Calculated properties

formula	symmetry	system	theory	remark	¹⁷⁷Hf isotropic hyperfine parameter a_iso [MHz]	¹⁷⁷Hf anisotropic hyperfine parameter b (A∥ = a + 2b) [MHz]
monoclinic hafnium dioxide	#14	W-for-Hf substitution next to a Mg-for-Hf substitution, charge -1, spin 1/2, about C1 symmetry, nucleus: Hf with 7 O at 2.04 to 2.24 Å, 3.48 Å from the atom with the most spin	HSE06 hybrid DFT	hardly checked against measurements for such a metal; the isotropic part lacks core polarization	6.83	0.24